{"compound": "hydroxylated α-Al₂O₃(0001) termination with 15.3 μ-OH/nm²", "system": "S atom (in C2H5S; bonded to C, and to Al of the surface; accepting 2 H bonds from O) of the adsorbed product of the step OH* + EtSH → SEt* + H2O, surface coverage 0.73 nm⁻²", "method": "r²SCAN ΔSCF on r²SCAN+rVV10 geometries", "remark": "its lab check passed, but had no case like this; the product may have lower forms", "binding energy Eb of the sulfur 2p3/2 level with respect to the vacuum level of the surface without adsorbates (calibrated to one measured line) [eV]": 165.31}
{"compound": "amorphous HfO2 on monolayer MoS2", "system": "mean line of the regular S atoms inside the monolayer MoS2 in a stack", "method": "r²SCAN ΔSCF on HSE06+D3(BJ) geometries", "remark": "one small model of the interface", "core-level S 2p3/2 binding energy (from the valence band maximum of monolayer MoS2, calibrated to one measured line) [eV]": 160.97}
{"compound": "zinc-blende ZnS(110), with one H2S for each top Zn, a third of them split into SH and H", "system": "surface S atom (bonded to H and Zn, and to Hf of the adsorbate; 0.1 Å below the adsorbate-free surface's top heavy atom) beside the adsorbed product of the step S-H* + Hf(NMe2)4 → S-Hf(NMe2)3* + HNMe2, surface coverage 0.82 nm⁻²", "method": "HSE06 ΔSCF on r²SCAN+rVV10 geometries", "remark": "its lab check passed, but had no case like this; the surface is metastable, as it has a lower form; the product may have lower forms", "binding energy Eb of the sulfur 2p3/2 level with respect to the vacuum level of the surface without adsorbates (calibrated to one measured line) [eV]": 167.21, "ΔBE(S 2p3/2) vs. the substrate peak [eV]": 0.85}
{"compound": "hydroxylated anatase TiO2(001), with 4.7 terminal OH per nm²", "system": "S atom (bonded to H and C, and to Ti of the surface) of intact adsorbed EtSH, coverage 0.78 per nm²", "method": "HSE06 ΔSCF on r²SCAN+rVV10 geometries", "remark": "its lab check passed, but had no case like this; the real surface's full reconstruction is left out", "binding energy Eb of the sulfur 2p3/2 level with respect to the vacuum level of the surface without adsorbates (calibrated to one measured line) [eV]": 169.04}